Calculated properties

When the cubic BN(110)/cubic RbH(110) interface, lattice match 2 is calculated with r2SCAN+rVV10 with HSE06 band edges, the valence band lineup (film measured from the substrate) is -1.78 eV and the conduction band lineup (film measured from the substrate) is 0.110 eV.

We ran r2SCAN+rVV10 with HSE06 band edges on a BN/CdPSe3 van der Waals heterostructure (remark: this method failed a lab check: barrier for holes) and found that its valence band lineup (bottom layer measured from the top layer) is 0.498 eV.

When the cubic Co(111)/orthorhombic V3B4(001) interface is calculated with r2SCAN+rVV10, the minimum interfacial distance is 2.36 angstrom and the work function difference (film minus the substrate) is 1.07 eV.

We ran r2SCAN+rVV10 with HSE06 band edges on the trigonal PtTe2(0001)/tetragonal InGaP2(100) [zincblende (110)] interface (remark: this method failed a lab check: a barrier's change between two metals on one substrate) and found that its Schottky barrier Φ_n is 1.09 eV and its Schottky barrier Φ_p is 0.691 eV.

When P63/mmc Li3As(0001) on P-3m1 SnS2(0001) is calculated with r2SCAN+rVV10, the work per unit area to separate the interface into two free surfaces is 0.563 J/m², the minimum interfacial distance is 2.48 angstrom and the interface dipole is -2.28 eV.

When the tetragonal BaS3(100)/orthorhombic La4O4Se3(100) interface is calculated with r2SCAN+rVV10, the work per unit area to separate the interface into two free surfaces is 0.563 J/m², the minimum interfacial distance is 2.93 angstrom and the interface dipole is 0.407 eV.

We ran a dielectric-dependent hybrid + spin-orbit coupling on the interface of PbZrO3 with BiScO3 (substrate: BiScO3(001)) and found that its valence band lineup (first layer measured from the second layer) is 0.0282 eV, its calculated band gap E_g of the first layer is 3.34 eV and its calculated band gap E_g of the second layer is 3.49 eV.

When Ca4As2S in No. 122 is calculated with an estimate of the branch point (r2SCAN+rVV10), the charge neutrality level (CNL) measured from the top of the valence band is 0.56 eV.

We ran r2SCAN+rVV10 on monolayer SnS on HfTe2 and found that its work of separation without relaxation is 0.301 J/m², its equilibrium interlayer distance d_eq is 3.37 angstrom, its work function Φ of the contact is 4.87 eV and its shift of the vacuum level caused by the 2D overlayer is -0.112 eV.

We ran r2SCAN+rVV10 with HSE06 band edges on the W(110) [Im-3m]/orthorhombic Bi2MoO6(100) interface (remark: this method failed a lab check: a barrier's change between two metals on one substrate) and found that its Schottky barrier Φ_n is 0.223 eV and its Schottky barrier Φ_p is 2.82 eV.

When the cubic CdS(110)/orthorhombic SrN6(011) interface is calculated with r2SCAN+rVV10 with HSE06 band edges, the valence band lineup (film measured from the substrate) is 0.628 eV and the conduction band lineup (film measured from the substrate) is -2.18 eV.

We ran HSE06 + spin-orbit coupling on the interface of Ge with AlSb0.25As0.75 (substrate: GaAs(110)) and found that its valence band lineup (first layer measured from the second layer) is 0.745 eV, its calculated band gap E_g of the first layer is 0.711 eV and its calculated band gap E_g of the second layer is 1.26 eV.

We ran r2SCAN on amorphous SiO2/HfO2 with an oxide layer of 75% Ba and 25% Nd (remark: a learned potential made the glass) and found that its ΔVt is -1.10 V, its increase in stack thickness is 3.04 angstrom and its ΔE per cation vs. crystalline oxide is -1.17 eV.

When the tetragonal MnO2(100)/rhombohedral BaSnF6(11-20) interface is calculated with r2SCAN+rVV10 with HSE06 band edges, the valence band lineup (film measured from the substrate) is 3.42 eV and the conduction band lineup (film measured from the substrate) is -2.56 eV.

We ran r2SCAN on Ir3Zr on amorphous HfO2 (remark: a learned potential made the glass) and found that its vacuum WF of the gate electrode with the dielectric removed is 3.87 eV and its ideal work of separation with unrelaxed surfaces is 3.15 J/m².

When Fd-3m Y2Ti2O7(100) on I222 Ag2BaSnSe4(001) is calculated with r2SCAN+rVV10, the work per unit area to separate the interface into two free surfaces is 0.776 J/m², the minimum interfacial distance is 2.57 angstrom and the interface dipole is -0.391 eV.

When a Ti3Pb electrode on a-ZrO2 is calculated with r2SCAN (remark: a learned potential made the glass; this method failed a lab check: effective work function on HfO₂), the effective workfunction Φ_eff is 3.76 eV.

We ran r2SCAN+rVV10 with HSE06 band edges on PbI2 on InSe and found that its conduction band lineup (top layer measured from the bottom layer) is -0.190 eV.

When the fluorite-type SrF2(111)–Re(0001) interface is calculated with r2SCAN+rVV10 with HSE06 band edges, the Schottky barrier Φ_n is 3.53 eV.

We ran r2SCAN+rVV10 with HSE06 band edges on the orthorhombic YGe3(010)/cubic BP(110) interface, lattice match 2 (remark: this method failed a lab check: a barrier's change between two metals on one substrate) and found that its Schottky barrier Φ_n is 1.15 eV and its Schottky barrier Φ_p is 0.803 eV.

When the orthorhombic NbB(001)/cubic TaN(100) interface is calculated with r2SCAN+rVV10, the work per unit area to separate the interface into two free surfaces is 3.56 J/m², the minimum interfacial distance is 2.16 angstrom and the work function difference (film minus the substrate) is 0.437 eV.

We ran r2SCAN on an Ir3Ta electrode on a-SiO2 (remark: a learned potential made the glass) and found that its effective workfunction Φ_eff is 4.74 eV, its vacuum WF of the gate electrode with the dielectric removed is 4.73 eV and its ideal work of separation with unrelaxed surfaces is 1.24 J/m².

When Pbam PbZrO3(100) on Pnnm In4Se3(010) is calculated with r2SCAN+rVV10 with HSE06 band edges, the valence band lineup (film measured from the substrate) is -2.54 eV and the conduction band lineup (film measured from the substrate) is 0.370 eV.

When CaSn0.75Ge0.25O3/Ca0.5Pb0.5Sn0.75Ge0.25O3 on SrTiO3(001) is calculated with a dielectric-dependent hybrid + spin-orbit coupling (remark: this method failed a lab check: barrier for electrons), the conduction band lineup (second layer measured from the first layer) is -0.296 eV.

We ran r2SCAN+rVV10 on the tetragonal Sr2Nb5O9(001)/rhombohedral GeTe(11-20) interface (remark: this method failed a lab check: work of separation) and found that its work per unit area to separate the interface into two free surfaces is 0.918 J/m².

We ran r2SCAN+rVV10 with HSE06 band edges on Fm-3m SnTe(100) on P63/mmc BN(0001), fit 2 and found that its valence band lineup (film measured from the substrate) is 2.83 eV and its conduction band lineup (film measured from the substrate) is -2.44 eV.

When the orthorhombic BaTiO3(100)/tetragonal PbTiO3(100) interface is calculated with r2SCAN+rVV10, the work per unit area to separate the interface into two free surfaces is 2.63 J/m², the minimum interfacial distance is 1.99 angstrom and the interface dipole is -3.19 eV.

When I-42m NiSi3P4(102) on P42/nmc ZrO2(001), fit 3 is calculated with r2SCAN+rVV10, the work per unit area to separate the interface into two free surfaces is 0.772 J/m², the minimum interfacial distance is 1.68 angstrom and the interface dipole is 0.152 eV.

When the rhombohedral KSmS2(10-14)/cubic Si(100) interface is calculated with r2SCAN+rVV10, the minimum interfacial distance is 2.23 angstrom and the interface dipole is -1.35 eV.

We ran r2SCAN+rVV10 with HSE06 band edges on the tetragonal NbBO4(110)/cubic PbTe(111) interface and found that its valence band lineup (film measured from the substrate) is -3.79 eV and its conduction band lineup (film measured from the substrate) is 0.131 eV.

We ran r2SCAN+rVV10 with HSE06 band edges on the orthorhombic CaZrO3(100)/tetragonal CuGaSe2(110) interface and found that its valence band lineup (film measured from the substrate) is -3.08 eV and its conduction band lineup (film measured from the substrate) is 1.19 eV.

When Fm-3m Pd(111) on P63/mmc Ru(10-11), fit 3 is calculated with r2SCAN+rVV10, the work per unit area to separate the interface into two free surfaces is 4.80 J/m², the minimum interfacial distance is 2.51 angstrom and the work function difference (film minus the substrate) is 0.290 eV.